Rh₂As in Fm3̄m, P incorporated on the As sublattice, substituted fraction x = 1/8 / r²SCAN+rVV10 (remark: doubtful: it includes the strain energy of another functional's geometry) / substitution energy: -0.85 eV
TiZrO₄ in P2₁/c / DFT (LDA) / hole mass (harmonic mean over directions): 2.598 m_e
ZrHf₃O₈ in C222 / DFT (r2SCAN) (remark: doubtful: it includes the strain energy of another functional's geometry) / formation energy: -3.86 eV/atom
Na5Li3HfO6 in R3 / WC (remark: doubtful: it includes the strain energy of another functional's geometry) / formation energy: -1.94 eV/atom
TlBiSeTe(112̄0) surface in R3m, 4.4 Å thin film / HSE06@PBE / ionization potential: 5.10 eV
I-Cu₂WS₄ in I4̄2m, 2D sheet, N = 2 layers / PBE+D3(BJ) / electron effective mass: 0.77 m_e
Al₂Ga₄Se₅S, 2D sheet / DFT (PBE) / calculated band gap: 2.32 eV
Sc₃In₄GaBAl₃N₁₂ in P3, neutral Li interstitial, pure-element reservoirs, 24-atom supercell / r²SCAN+rVV10 / formation energy: 1.18 eV
WMo(001) surface in Pmmm, 6.7 Å thin film / DFT (PBEsol) / work function: 4.83 eV
AlSb(110) surface in F4̄3m, 13.1 Å thin film / DFT (r2SCAN) / calculated smallest direct gap: 1.490 eV [observed: bulk AlSb (zincblende, F-43m): smallest direct gap 2.2 eV (300 K)]
rocksalt ZrC in Fm3̄m, neutral C vacancy, simulation box of 32 atoms / DFT (PBE) / mean outward shift of the defect site's first shell of neighbours: 0.082 Å / largest shift of a host atom: 0.082 Å
α-quartz SiO₂(0001) surface in P3₁21, 5.5 Å thin film / DFT (PBEsol) / ionization potential: 8.25 eV [observed: SiO2 (amorphous): ionisation energy 9.4 eV]
In3PAs2 in P3m1, (11-20) surface, 8.6 Å film / AM05 / electron affinity: 3.88 eV
TiNbRu2 in P4/mmm, (110) surface, 6.5 Å film / DFT (r2SCAN) (remark: doubtful) / density of states within about 0.2 eV of the Fermi level: 0.688 states/eV per atom
Fe4TeS7 in R3 / PET-OMat-S (machine-learned potential) / formation energy: -0.40 eV/atom
Pd₆NiPtGe₄Si₄ in Cm / MACE-MPA-0 (machine-learned potential) / bulk modulus: 130 GPa